formula	symmetry	system	method	remark	result
rock salt titanium carbide	-	C vacancy hopping, path: the easiest	r²SCAN on a learned potential's paths	-	migration barrier 4.34 eV
Y5In3	P6_3/mcm	(10-10) surface, YIn termination above Y	DFT (r2SCAN)	-	vacuum work function 3.48 eV
Te2SeO7	Pmn2_1	-	hybrid DFT (HSE06)	-	theoretical bandgap in the monolayer limit 4.58 eV
ErMoO4F	P2_1/c	Er-site Mg (Mg(Er))	r²SCAN with HSE06 band edges	further charges may be stable; 4f levels left out	(0/-) charge transition level above the VBM 1.48 eV; (0/-) charge transition level below the CBM 3.76 eV